Task: estimate the DFT-r2SCAN result for W24Mo7Sn (Fm-3m).
Answer: min. optical phonon freq. (Γ point) 115 cm-1 and maximum phonon frequency ω_max at the Gamma point (no NAC) 252 cm-1

Task: estimate the DFT-r2SCAN result for Zr16CrAs15 (Im-3m, #229).
Answer: min. optical phonon freq. (Γ point) 58 cm-1 and maximum phonon frequency ω_max at the Gamma point (no NAC) 285 cm-1

Task: estimate the r2SCAN+rVV10 result for Ti3Cd3O (Fd-3m, #227).
Answer: min. optical phonon freq. (Γ point) 7 cm-1 and maximum phonon frequency ω_max at the Gamma point (no NAC) 348 cm-1